Computed values

Calculations on the gas-phase reaction Fe(dmp)3 → Fe(dmp)2 + dmp (dmp: 3-dimethylaminopropyl) with r2SCAN-D4//PBE0-D3(BJ) (remark: not checked against measurements; a ground state's spin is unsure) yield a bond dissociation enthalpy at 298 K of 156.2 kJ/mol. With harmonic transition-state theory on rev-vdW-DF2, we obtain for the loss of one F atom from adsorbed Al(CH3)2F to the Mo(111) surface, leaving Al(CH3)2* and F* (remark: this method missed its lab check on barriers) a log10 of the forward rate constant in s⁻¹ (200 °C) of 5.0, a log10 of the forward rate constant in s⁻¹ (300 °C) of 6.4, a log10 of the forward rate constant in s⁻¹ (400 °C) of 7.4, a log10 of the backward rate constant in s⁻¹ (300 °C, per site at unit coverages) of 10.6 and a log10 of the reaction probability per collision from the gas (300 °C) of 0.0. With DFT-HSE06, we obtain for an O vacancy decorated with NH near the interface of amorphous HfO2 on amorphous In2O3 (within non-crystalline HfO2, 1.0 Å from interface no. 1) (remark: one site in one model; a metastable level; the passivant doesn't stay bonded at the defect; this method missed its lab check) a transition level above valence band of amorphous In2O3 (+2/+1) of 1.45 eV. Calculations on gaseous GeH2MeCl⁺ (doublet, cation of: chloro(methyl)germane) with ωB97X-D3(BJ) yield a Ge-H distance (center to ligand) of 1.519 Å, a Ge-C distance of 2.287 Å, a Ge-Cl distance of 2.074 Å, a C-Ge-Cl angle of 98 degrees, a C-Ge-H angle of 99 degrees and a Cl-Ge-H angle of 115 degrees. With RPBE on r2SCAN+rVV10 geometries, we obtain for single Ag adatom on a free-standing h-BN monolayer containing a single N vacancy (remark: the same calculation in r2SCAN+rVV10 missed its lab check) a binding energy (at its deepest site, against the free atom, positive if bound) of 1.56 eV, an energy relative to the free atom (at the transition state for passing through) of 2.07 eV, an energy relative to an adatom on the pristine sheet (at its deepest site) of -1.78 eV and an energy relative to an adatom on the pristine sheet (at the transition state for passing through) of 1.84 eV. Calculations on a surface Zr atom (bonded to 6 O, and to Xe of the adsorbate; 1.2 Å below the adsorbate-free surface's top heavy atom) beside reacted XeF2 (split into Xe (on Zr) and 2 × F (on Zr)) on bare monoclinic ZrO2(-111) (coverage 0.75 per nm²) with PBEsol ΔSCF on r2SCAN+rVV10 geometries (remark: its lab check passed, but had no case like this; its calibration, in a metal, may not carry over; other products may be lower; less sure for a transition metal in a compound) yield a core-level Zr 3d5/2 binding energy (from the vacuum level of the adsorbate-free surface, calibrated to one measured line) of 186.51 eV. With optB88-vdW//rev-vdW-DF2, we obtain for HI/θ-CuAl2(001) (Al termination, O precoverage 13.7 nm⁻²) (A = 1.46 nm²) (remark: the same calculation in rev-vdW-DF2 missed its lab check on clean surfaces; the surface itself rearranges; the layer rearranges into a lower form than its reference; an adsorbed state may be short-lived; the layer has a lower arrangement that the search missed; may include a further rebuilding of the surface) an adsorption energy (negative if bound) of 0.15 eV. With r2SCAN+rVV10 with PBEsol's Born charges and ε∞, we obtain for the rutile phase of TiO2 ((111) thin film under 50% of the strain needed to match the WO2 lattice, space group C2/c, parent rutile axes a ≤ b, single-domain state at 0 K, strain held fixed) (remark: this method missed its lab check; undoped rutile TiO2 comes out much too soft) a permittivity between fields of ±1 MV/cm (normal to the film) of 155, a polarization induced by 1 MV/cm (normal to the film) of 13.59 μC/cm² and an energy density stored at 1 MV/cm (normal to the film) of 6.57 J/cm³. Calculations on the gas-phase reaction OCHCHCO → CHCHO + CO with a collision-limit estimate on r2SCAN-D4//PBE0-D3(BJ) with Lindemann falloff (remark: not checked against measurements; a species has a lower, rearranged form; the products need a change of spin) yield a log10 of an upper bound on the rate constant in s⁻¹ (300 °C, in 100 Pa of N2) of -13.6. With HISS, we obtain for an O vacancy near the interface of Si4O5N2 on Si(001) (0.3 Å into the amorphous Si4O5N2 from interface 1, total charge 0, reaction: Si-Si + HF → Si-F + H-Si) (remark: one path at one site in one model; not checked against measurements) a reverse barrier of 3.09 eV. With LAK on r2SCAN geometries, we obtain for an O atom (bonded to 3 In and 1 Ga; 2.86 Å from the defect) at an O vacancy holding one H (charge +1; as H on metal; the missing O was bonded to 2 In and 1 Ga; nearest metals Ga at 1.6 Å, In at 2.2 Å, In at 2.6 Å, In at 3.2 Å and In at 3.6 Å) in amorphous indium gallium zinc oxide with an atomic ratio of In:Ga:Zn = 3:1:1 (remark: such values missed their lab check; a learned potential made the glass) a quadrupole coupling C_Q of ¹⁷O of -1.79 MHz. With ωB97M-V//ωB97X-D3(BJ), we obtain for gaseous HfMe(NMe2) (name: (dimethylamido)(methyl)hafnium) (remark: the spin-orbit correction may lower a closed shell slightly too much) a Hf 6s share of the orbital emptied by vertical ionization of 54 %, a Hf 5d share of the orbital emptied by vertical ionization of 37 %, a share of the orbital emptied by vertical ionization that lies outside the free atoms' occupied shells of 5 % and a root-mean-square radius of the orbital emptied by vertical ionization of 1.9 Å. Calculations on a C atom (in C6H18HfN3; bonded to 3 H and N; C-N 1.45 Å; one of 5 alike) of the adsorbed product of the step Hf(NMe2)4 → Hf(NMe2)3* + NMe2* on Ru(0001) (clean surface) (adsorbate coverage of 0.99 per nm²) with r2SCAN ΔSCF on r2SCAN+rVV10 geometries (remark: its lab check passed, but had no case like this; the product may have lower forms; the hole is probably overscreened in this small cell; a charge-transfer final state, so the main line may lie higher) yield a core-level C 1s binding energy (from the Fermi level, calibrated to one measured line) of 286.43 eV. With r2SCAN-D4/SMD//B3LYP-D4, we obtain for Si(OH)F-Si bond cleavage on model Si(100) (edge of a Si10 cage, H caps, etchant: HF2⁻, solvent: water) (3 extra explicit H2O, [etchant] = 1 M, associative pathway) (remark: this method missed its lab check) a Gibbs energy barrier at 25 °C (largest rise from the reactants or any minimum reached first) of 27.8 kJ/mol and a log10 of the Eyring rate per bond in s⁻¹ (25 °C, 1 mol/L of etchant) of 7.9. Calculations on the complexation equilibrium [Ru(C2H3O2)(H2O)5]²⁺ + C2H3O2⁻ ⇌ [Ru(C2H3O2)2(H2O)4]⁺ + H2O in water (ligand, in any protonation state: acetate) with PBE0-D3(BJ)/SMD//B3LYP-D4 with 12 explicit outer waters (remark: the same calculation in ωB97M-V/SMD missed its lab check; the method's mean absolute error on like measurements is 2.2 log units; a structure keeps a stray imaginary mode) yield a log10 of the binding constant at 25 °C of 5.1. Calculations on the reaction [C5H7O2]* + Mo(C6H6)2 → [C5H7O2]Mo(C6H6)* + C6H6 at a full inhibitor layer of acetylacetone (enol) (bound by Hacac → C5H7O2* + ½ H2; 3.4 per nm²), less one molecule per cell, on pristine (100) surface of TiN (A = 1.78 nm², P = 10 Pa) with transition-state theory on r2SCAN+rVV10 (remark: not checked against measurements; a structure isn't fully relaxed; from a constrained structure, not a true saddle; its electronic state is in doubt; the top may be a constrained point on the way into the layer; with estimated vibrations) yield a log10 of the net rate per site in s⁻¹, ignoring competing reactions (150 °C) of -14.1, a log10 of the net rate per site in s⁻¹, ignoring competing reactions (250 °C) of -11.4 and a log10 of the net rate per site in s⁻¹, ignoring competing reactions (350 °C) of -9.5. With LAK on r2SCAN geometries, we obtain for a Zn atom (bonded to 5 O; 2.75 Å from the defect) at interstitial H (charge -1; as a hydroxyl; nearest metals Zn at 2.4 Å, In at 2.7 Å, Zn at 2.8 Å, In at 2.9 Å and In at 2.9 Å) in reduced-density amorphous InGaZnO4 (ρ = 5.24 g cm⁻³) (remark: such values missed their lab check; a learned potential made the glass; it may ionize in a larger cell; metals trap two of the electrons, and in HSE06 such forms are almost never as stable as charge +1) a quadrupole coupling C_Q of ⁶⁷Zn of 17.0 MHz. With ωB97M-V//r2SCAN+rVV10 with a CCSD(T) cluster correction, we obtain for the etch step (*O)Si(CH3)3 + HCl(g) → (*O)SiCl(CH3)2 + CH4(g) (HCl replacing CH3) on tetragonal α-cristobalite SiO2(101) slab covered by 2.4 OSi(CH3)3 and 2.4 OH per nm² (cell area 1.63 nm²) (remark: r2SCAN+rVV10 missed its lab check on barriers) an activation barrier (from the adsorbed state) of 2.01 eV, a transition-state energy (relative to the separated reactants) of 1.55 eV, a reverse barrier (from the adsorbed products) of 2.99 eV and an overall barrier (largest rise from any state to a later one, desorption included) of 2.01 eV. With DFT-PBEsol, we obtain for monoclinic Hf0.5Zr0.5O2 (P21/c) alloyed with Ti at 6.25% of the metal sites (epitaxially strained to the (111) plane of the polar phase at -2% biaxial strain, in its own lowest-energy orientation, single Hf15Zr15Ti2O64 SQS) (remark: not checked against measurements; the monoclinic phase is strongly distorted) a shortest edge of the pseudocubic cell of 5.025 Å, a middle edge of the pseudocubic cell of 5.135 Å and a longest edge of the pseudocubic cell of 5.340 Å. With r2SCAN on r2SCAN+rVV10 geometries, we obtain for a surface Al atom (bonded to 6 Ru and 4 Al, and to Pt of the adsorbate; 0.2 Å below the adsorbate-free surface's top heavy atom; one of 2 alike) beside intact adsorbed Pt(MeCp)Me3 on bare, unpassivated (110) RuAl (adsorbate coverage of 1.00 per nm²) (remark: partly dissociated, with a bond stretched by over 18%; at best metastable, as a reacted form is lower) a Bader charge of Al (ground state) of 1.97 e, a Bader charge of Al (with the core hole, counting its charge) of 0.70 e and a range of the initial-state Al 2p3/2 shifts over the like atoms (highest less lowest) of 0.24 eV. Calculations on a C atom (bonded to 3 H and O; one of 4 alike) of intact adsorbed Hf(OMe)4 on hydroxylated α-Al2O3(0001), with 15.3 bridging OH per nm² (coverage 0.73 per nm²) with r2SCAN+rVV10 yield a shortest bond length C-H of 1.09 Å, a longest bond length C-H of 1.10 Å, a bond length C-O of 1.41 Å and a height above the adsorbate-free surface's top heavy atom of 3.4 Å. Calculations on the Ir(CH3)(CO)3* + H* → Ir(CO)3* + CH4* step on the (110) surface of IrAl with mixed Al/Ir termination with optB88-vdW//rev-vdW-DF2 (remark: the same calculation in rev-vdW-DF2 missed its lab check) yield an activation barrier from the separately adsorbed reactants of 1.01 eV. Calculations on the reaction Pt(CH3)3Cp(g) + SiH3CH3(g) → PtSi(s) + CpH(g) + 2 C2H4(g) + 3 H2(g) with optB88-vdW//rev-vdW-DF2 (remark: this method missed its lab check, putting depositions too far uphill) yield an electronic reaction energy of -0.30 eV, a reaction free energy with each gas at 1 bar (200 °C) of -3.00 eV, a reaction free energy with each gas at 1 bar (300 °C) of -3.47 eV and a reaction free energy with each gas at 1 bar (400 °C) of -3.94 eV. Calculations on molybdenum at the gallium position in beta-Ga2O3 (charge +3, on the Ga site with 4 O at 1.84 to 1.87 Å, atom: Ga with 6 O at 1.88 to 2.34 Å, 3.6 Å from the defect) with DFT-r2SCAN yield a Bader charge of Ga (ground state) of 1.99 e and a change in the Bader charge of Ga (from the perfect crystal) of -0.01 e.